Within r2SCAN with spin–orbit coupling, rock-salt lutetium mononitride (remark: The undoped crystal's own electrons and holes change the coefficient by 10 μV/K or more up to 10¹⁹ per cm³ at 300 K, up to 10²⁰ at 600 K and up to 10²⁰ at 900 K, and the second set's often at heavier doping and lower temperature too. Those values, of which some even have their sign reversed, hang on the gap, and on giving electrons and holes the same relaxation time. r2SCAN usually makes a gap too narrow) is found to have a thermopower of the undoped material at room temperature assuming DOS-proportional scattering of -284 uV/K, a thermopower of the undoped material at 600 K assuming DOS-proportional scattering of -183 uV/K and a thermopower of the undoped material at 900 K assuming DOS-proportional scattering of -148 uV/K.

Within HSE06 with spin–orbit coupling, barium magnesium phosphide (Ba₂Mg₂P₃) (C2/m, monoclinic) is found to have a thermopower of the undoped material at 600 K assuming DOS-proportional scattering of -239 uV/K and a thermopower of the undoped material at 900 K assuming DOS-proportional scattering of -219 uV/K.

sodium aluminum germanide (NaAlGe) (P4/nmm, tetragonal) was studied in r2SCAN with spin–orbit coupling (remark: The undoped crystal's own electrons and holes change the coefficient by 10 μV/K or more up to 10²⁰ per cm³ at 300 K, up to 10²¹ at 600 K and up to 10²¹ at 900 K, and the second set's often at heavier doping and lower temperature too. Those values hang on the overlap, and on giving electrons and holes the same relaxation time. r2SCAN can close a real gap. HSE06 gives these bands no gap), where its thermopower of the undoped material at room temperature assuming DOS-proportional scattering equals -44 uV/K, its thermopower of the undoped material at 600 K assuming DOS-proportional scattering equals -54 uV/K and its thermopower of the undoped material at 900 K assuming DOS-proportional scattering equals -40 uV/K.

Within r2SCAN with spin–orbit coupling, CaSn4Se5 (Immm) (remark: The undoped crystal's own electrons and holes change the coefficient by 10 μV/K or more up to 10¹⁸ per cm³ at 300 K, up to 10¹⁹ at 600 K and up to 10¹⁹ at 900 K, and the second set's often at heavier doping and lower temperature too. Those values hang on the gap, and on giving electrons and holes the same relaxation time. r2SCAN usually makes a gap too narrow. HSE06 gives these bands a gap of 0.23 eV) is found to have a thermopower of the undoped material at room temperature assuming DOS-proportional scattering of 201 uV/K, a thermopower of the undoped material at 600 K assuming DOS-proportional scattering of 126 uV/K and a thermopower of the undoped material at 900 K assuming DOS-proportional scattering of 91 uV/K.

Within r2SCAN with spin–orbit coupling, ordered MoSe₁.₅S₀.₅ (P6̄m2, hexagonal) (remark: The undoped crystal's own electrons and holes change the coefficient by 10 μV/K or more up to 10¹⁹ per cm³ at 600 K and up to 10¹⁹ at 900 K, and the second set's often at heavier doping and lower temperature too. Those values, of which some even have their sign reversed, hang on the gap, and on giving electrons and holes the same relaxation time. r2SCAN usually makes a gap too narrow) is found to have a thermopower of the undoped material at room temperature assuming DOS-proportional scattering of -195 uV/K, a thermopower of the undoped material at 600 K assuming DOS-proportional scattering of -187 uV/K and a thermopower of the undoped material at 900 K assuming DOS-proportional scattering of -173 uV/K.

Within r2SCAN with spin–orbit coupling, Sb₂SeS₂ (Pnma, orthorhombic) (remark: The undoped crystal's own electrons and holes change the coefficient by 10 μV/K or more up to 10¹⁸ per cm³ at 600 K and up to 10¹⁹ at 900 K, and the second set's often at heavier doping and lower temperature too. Those values, of which some even have their sign reversed, hang on the gap, and on giving electrons and holes the same relaxation time. r2SCAN usually makes a gap too narrow. HSE06 gives these bands a gap of 0.73 eV) is found to have a thermopower of the undoped material at room temperature assuming DOS-proportional scattering of 668 uV/K, a thermopower of the undoped material at 600 K assuming DOS-proportional scattering of 344 uV/K and a thermopower of the undoped material at 900 K assuming DOS-proportional scattering of 184 uV/K.

Within r2SCAN with spin–orbit coupling, Ba₃Sr₃As₄P₂ (P6̄2m, hexagonal) (remark: The undoped crystal's own electrons and holes change the coefficient by 10 μV/K or more up to 10¹⁸ per cm³ at 600 K and up to 10¹⁹ at 900 K, and the second set's often at heavier doping and lower temperature too. Those values, of which some even have their sign reversed, hang on the gap, and on giving electrons and holes the same relaxation time. r2SCAN usually makes a gap too narrow. HSE06 gives these bands a gap of 0.87 eV) is found to have a thermopower of the undoped material at room temperature assuming DOS-proportional scattering of -605 uV/K, a thermopower of the undoped material at 600 K assuming DOS-proportional scattering of -370 uV/K and a thermopower of the undoped material at 900 K assuming DOS-proportional scattering of -293 uV/K.

yttrium scandium nitride (YScN₂) (P4/mmm, tetragonal) was studied in r2SCAN with spin–orbit coupling (remark: The undoped crystal's own electrons and holes change the coefficient by 10 μV/K or more up to 10¹⁹ per cm³ at 600 K and up to 10¹⁹ at 900 K, and the second set's often at heavier doping and lower temperature too. Those values, of which some even have their sign reversed, hang on the gap, and on giving electrons and holes the same relaxation time. r2SCAN usually makes a gap too narrow. HSE06 gives these bands a gap of 0.97 eV), where its thermopower of the undoped material at room temperature assuming DOS-proportional scattering equals -402 uV/K, its thermopower of the undoped material at 600 K assuming DOS-proportional scattering equals -264 uV/K and its thermopower of the undoped material at 900 K assuming DOS-proportional scattering equals -207 uV/K.

ordered Cd₀.₂Zn₀.₈Te₀.₈S₀.₂ (Imm2, orthorhombic) was studied in r2SCAN with spin–orbit coupling, where its thermopower of the undoped material at 900 K assuming DOS-proportional scattering equals -769 uV/K.

Within r2SCAN with spin–orbit coupling, Rb2Se2 (P-62m) (remark: The undoped crystal's own electrons and holes change the coefficient by 10 μV/K or more up to 10¹⁹ per cm³ at 900 K, and the second set's often at heavier doping and lower temperature too. Those values hang on the gap, and on giving electrons and holes the same relaxation time. r2SCAN usually makes a gap too narrow. HSE06 gives these bands a gap of 1.74 eV) is found to have a thermopower of the undoped material at 600 K assuming DOS-proportional scattering of -940 uV/K and a thermopower of the undoped material at 900 K assuming DOS-proportional scattering of -660 uV/K.

thallium terbium sulfide (TlTbS₂) (R3̄m, rhombohedral) was studied in r2SCAN with spin–orbit coupling, where its thermopower of the undoped material at 900 K assuming DOS-proportional scattering equals 941 uV/K.

CaTiS₃ (calcium titanium sulfide) (Pnma, orthorhombic) was studied in HSE06 with spin–orbit coupling, where its thermopower of the undoped material at 600 K assuming DOS-proportional scattering equals 659 uV/K and its thermopower of the undoped material at 900 K assuming DOS-proportional scattering equals 368 uV/K.